First-principles data

MgO [Fm-3m], Ga on Mg's site next to interstitial H, charge 0, C3v symmetry, local vibrational mode: the 2nd highest of 2, a bend or wag of H across its bond to Ga, 2-fold degenerate | r2SCAN | harmonic frequency ω 1159 cm⁻¹ | harmonic vibrational frequency ω calculated with the smaller number of displacements used for comparing DFT functionals 1161 cm⁻¹ | harmonic wavenumber with deuterium substituted for the hydrogen atom of the defect 867 cm⁻¹
single Zn atom adsorbed at the B step edge (triangular microfacet) of Ru(0001) | transition-state theory on r²SCAN+rVV10 with PBEsol's prefactor (remark: this method missed its lab check on barriers; the program warned about an electronic state; the slab's magnetism may be an artefact; only a scale, as the barrier is under 3 kT) | terrace hopping rate per path at 250 °C 1.8e+11 s⁻¹ | terrace hopping rate per path at 400 °C 3.1e+11 s⁻¹
near-interface Si dangling bond backed by three Si, HfO$_{2}$ on Si(001), 0.7 Å into the Si from interface 2, the lower (001) face of Si against HfO2, total charge 0, reaction: Si-H → H in one of that atom's back bonds | r²SCAN + harmonic transition-state theory (remark: one path at one site in one model; only H's modes are counted, with one too many at the saddle; no tunnelling; the same calculation in HSE06 missed its lab check) | ratio of forward rate constants for H and D, k$_{f}$(H)/k$_{f}$(D), at 125 °C 1.2 | ratio of forward rate constants for H and D, k$_{f}$(H)/k$_{f}$(D), at 400 °C 1.1
molybdenum disilicide (MoSi$_{2}$) [#139], V in solid solution, rich limits from the elemental reference phases or the onset of spontaneous vacancy formation, neglecting secondary compound phases | optB86b-vdW on r²SCAN geometries (remark: not checked against measurements; may not be converged with the cell's size; this route is in doubt) | activation energy for interstitial diffusion at equilibrium under Mo-rich conditions, referenced to the most stable site 6.23 eV | activation energy for interstitial diffusion at equilibrium under Si-rich conditions, referenced to the most stable site 7.61 eV
polar orthorhombic (Pca21) HfO2 with Nd on 6.25% of the cation sites and compensating vacancies on 1.56% of the O sites, clamped to the polar phase's (111) plane at +2% biaxial strain, in its own lowest orientation, one quasi-random Hf30Nd2O63 cell | r²SCAN+rVV10 | average Bader charge of Nd 2.21 e | average Bader charge of Hf 2.73 e | average Bader charge of O -1.37 e
monoclinic hafnium oxide, F$_\text{O}$-Lu$_\text{Hf}$ pair, on O bonded to 3 Hf at 2.08 Å on average, magnetization 0 μB per cell at charge 0 and 1 μB per cell at charge -1 | HISS (remark: depends on the cell's size; this method missed its lab check) | charge-state transition level (0/-1) referenced to the VBM 6.43 eV | charge-state transition level (0/-1) under the CBM 0.15 eV
amorphous In-Zn-O with In:Zn = 5:1, O atom (bonded to 3 In; 3.34 Å from the defect) at interstitial H (charge +1; as a hydroxyl; nearest metals In at 2.6 Å, In at 2.7 Å, In at 2.8 Å, In at 2.9 Å and In at 3.0 Å) | r2SCAN (remark: not checked against measurements; a learned potential made the glass; without the cell's charged background, about 0.2 eV higher per unit of positive charge; with the core hole its sign may differ) | initial-state ΔBE(O 1s) vs. the O mean in the defect-free film -0.26 eV | initial-state O 1s core-level binding energy shift relative to the same atom in the defect-free structure 0.07 eV
amorphous HfSiO$_{4}$ network, reaction Hf-O + H2S → Hf-SH + H-O of one molecule with one Hf-O bond, for one 1.97 Å Hf–O bond selected for low product energy, attacked Hf coordinated by 6 O, leaving O by 2 Hf, Hf–O–Hf angle 107° | PBE0-D3(BJ) on r²SCAN+rVV10 geometries (remark: barely checked against measurements; a learned potential made the glass; other bonds change too; probably about 0.2 eV too low, to judge by coupled cluster on molecules; the search is unsure in glasses with a metal; includes the molecule's move from another atom, where it may react more easily; the attacked bond doesn't fully break) | ΔE‡ relative to the molecule's lowest minimum beside the bond 0.92 eV
aluminum nitride (AlN) [#186], magnesium on the aluminum site at the undissociated basal-plane screw dislocation, Burgers vector 1/3⟨11-20⟩, line along ⟨11-20⟩, core structure: shuffle set, in the middle of a six-membered ring, one defect per 12.4 Å of line | r2SCAN | d$_{NN}$(Mg) at the dislocation core, q = -1 2.06 Å | net atomic charge of Mg at the dislocation core from Löwdin population analysis, charge state -1 1.66 e | separation between the most favourable binding site and the centre of the dislocation core in charge state -1 1.3 Å | Voronoi excess volume, before segregation, of its most favourable core site at charge -1 3.4 %
amorphous form of Ga$_{2}$O$_{3}$, O atom (bonded to 3 Ga; 3.01 Å from the defect) at an O vacancy holding one H (charge -1; as H on metal; the missing O was bonded to 3 Ga; nearest metals Ga at 1.4 Å, Ga at 1.7 Å, Ga at 2.1 Å, Ga at 3.1 Å and Ga at 3.5 Å) | r2SCAN (remark: such values missed their lab check; a learned potential made the glass; metals trap two of the electrons) | ¹⁷O quadrupolar coupling constant C_Q 4.20 MHz | EFG tensor asymmetry 0.19
ligand-exchange equilibrium [WO$_{2}$(HPO$_{4}$)(OH)(H$_{2}$O)$_{2}$]⁻ + H$_{3}$PO$_{4}$ ⇌ [WO$_{2}$(H$_{2}$PO$_{4}$)$_{2}$(OH)(H$_{2}$O)]⁻ + H$_{2}$O in water, ligand, in any protonation state: phosphate | PBE0-D3(BJ)/SMD//B3LYP-D4 with 12 explicit outer waters (remark: not checked against measurements, and ωB97M-V/SMD's mean absolute error on binding constants is 2.5 log units) | logarithm of the equilibrium constant (log_10 K) at 25 °C -1.8
the reaction AlCl3* → AlCl2* + Cl* on Al-terminated RuAl(100) precovered with 5.6 Cl per nm², 1.07 nm² cell | harmonic transition-state theory on optB88-vdW//rev-vdW-DF2 (remark: the same calculation in rev-vdW-DF2 missed its lab check on clean surfaces' barriers; the saddle has no imaginary mode on a rigid slab; the search may have missed a lower arrangement of the layer; may be too fast, as any rise to the separated fragments isn't counted) | log10 k$_{f}$(200 °C) in s⁻¹ 7.2 | log10 k$_{f}$(300 °C) in s⁻¹ 8.2 | log10 k$_{f}$(400 °C) in s⁻¹ 8.9
wurtzite CdSe (P63mc) with an I-for-Se substitution level of 2.78%, 4.9×10²⁰ per cm³, regular array of uncharged dopant atoms, r2SCAN+rVV10-optimized cell of the undoped host, spin-orbit effects omitted | LAK on r²SCAN geometries (remark: not checked against measurements) | doping-induced valence band edge shift (aligned at the host cores) -0.027 eV | retained spectral weight at the valence band maximum (VBM) 96 % | percentage contribution of iodine to the valence band maximum (VBM) 0.6 % | host-core-aligned shift of the conduction band minimum (CBM) with doping -0.015 eV | unfolded spectral weight of the conduction band minimum 99 % | projection of the CBM state onto I 0.8 %
a free-standing (0001) film of 7 cation layers cut from α (corundum, R-3c) Al2O3, indexed on a 4.8 × 4.8 × 13.0 Å cell, 2×2 cell, bare, doped with 1 La for Al per 78 Å² cell, dopants in the outermost cation layer | r²SCAN+rVV10 (remark: not checked against measurements) | mean bond-vector displacement upon doping in cation plane 1 from the face nearest the dopants 0.15 Å | mean bond-vector displacement upon doping in cation plane 2 from the face nearest the dopants 0.04 Å | mean bond-vector displacement upon doping in cation plane 3 from the face nearest the dopants 0.01 Å | mean bond-vector displacement upon doping in cation plane 4 from the face nearest the dopants 0.01 Å | mean bond-vector displacement upon doping in cation plane 5 from the face nearest the dopants 0.00 Å | mean bond-vector displacement upon doping in cation plane 6 from the face nearest the dopants 0.00 Å
SiC [P63mc], Be on Si's site at the Si core of the basal 90° Shockley partial, 4H polytype, Burgers vector 1/3⟨1-100⟩, line along ⟨11-20⟩, glide plane (0001), core structure: glide set, with the double-period reconstruction, one defect per 12.3 Å of line | HSE06 on r²SCAN geometries (remark: not checked against measurements) | charge transition level ε(0/-1) in the bulk, relative to the VBM 0.26 eV | charge transition level ε(-1/-2) in the bulk, relative to the VBM 1.12 eV
bare Ti(0001), surface Ti atom (bonded to H and 9 Ti, and to Si of the adsorbate; 0.1 Å above the adsorbate-free surface's top heavy atom) beside the adsorbed product of the step SiH4 → SiH3* + H*, coverage 0.84 per nm² | PBEsol ΔSCF on r²SCAN+rVV10 geometries (remark: its lab check passed, but had no case like this; the product may have lower forms) | binding energy of the Ti 2p3/2 photoemission line (zero at the Fermi level, calibrated using one measured line) 453.61 eV | Ti 2p3/2 CLS relative to the substrate component -0.13 eV
theta-alumina, Si$_\text{Al}$ defect, on Al bonded to 4 O at 1.77 Å on average, magnetization 1 μB per cell at charge 0 and 0 μB per cell at charge -1 | r2SCAN (remark: one charge is never the lowest (negative U); this method missed its lab check) | charge-state transition level (0/-1) referenced to the VBM 5.39 eV | charge-state transition level (0/-1) under the CBM 0.18 eV
Mo on W's site in free-standing monolayer WSe2 (2H) under 2% biaxial compression | dielectric-dependent range-separated hybrid r²SCAN (remark: a charge is only barely stable) | charge state with the lowest formation energy at midgap E$_{F}$ 0.00 e | most positive stable charge state 0.00 e | lower limit of the stable charge-state range -1 e
amorphous In-Zn-O with In:Zn = 1:3, metal with a share of the trapped electrons at an O vacancy (charge 0) | HSE06 on r²SCAN geometries (remark: such values missed their lab check; a learned potential made the glass; some sites may ionize in a larger cell; some sites aren't minima in HSE06; some sites include a lasting rearrangement of the glass) | mean absolute ⁶⁷Zn quadrupolar coupling constant C_Q over 16 sites where that atom is Zn 23.9 MHz | ⁶⁷Zn NMR quadrupolar coupling magnitude abs(C_Q), lowest of 16 Zn sites 9.5 MHz | ⁶⁷Zn NMR quadrupolar coupling magnitude abs(C_Q), highest of 16 Zn sites 46.2 MHz | 1σ spread in the magnitude of C_Q(⁶⁷Zn) across 16 Zn sites 13.4 MHz
Si [Fd-3m], Re on Si's site at the 30° Shockley partial, Burgers vector 1/6⟨112⟩, line along ⟨110⟩, glide plane (111), core structure: glide set, with its core atoms paired along the line, one defect per 15.4 Å of line | r2SCAN (remark: this method missed its lab check) | segregation energy to the dislocation for charge state -1, sign chosen so that positive means attraction 0.32 eV | segregation energy to the dislocation for charge state 0, sign chosen so that positive means attraction 0.38 eV
oxidative addition reaction Ir(CH$_{2}$CHCH$_{2}$)(CO)$_{3}$ + H$_{2}$ → IrH$_{2}$(CH$_{2}$CHCH$_{2}$)(CO)$_{3}$ in the gas phase | ωB97X-D3(BJ) | Hirshfeld charge of Ir in the first reactant 0.07 e | reacting H–H bond distance in reactant 2 0.76 Å | Mayer bond order of the reacting H–H bond in the second reactant 1.00
the reaction Ta(CO)2* → Ta(CO)* + CO* on N-terminated ε-TaN(10-11) | optB88-vdW//rev-vdW-DF2 (remark: the same calculation in rev-vdW-DF2 missed its lab check; the top lies below the separated reactants or products) | activation energy from the adsorbed reactant 0.80 eV
diffusion of ruthenium in bulk iridium | r2SCAN (remark: this method missed its lab check; not relaxed in its magnetic state) | migration energy of the substitutional ruthenium–iridium vacancy complex 2.76 eV
Ag at the Mo(110)/N-terminated wurtzite AlN(000-1) coincidence interface, 1 solute per 0.84 nm², 6:5 surface unit cell match, twist angle 19.5°, AlN strain 1.4% and -0.6% | RPBE (remark: the same calculation in r2SCAN missed its lab check; an idealized interface, with no sites tried inside the AlN) | change in ideal work of separation per segregant atom, Rice-Wang thermodynamic model, segregant on the Mo fracture surface (negative if embrittling) -1.03 eV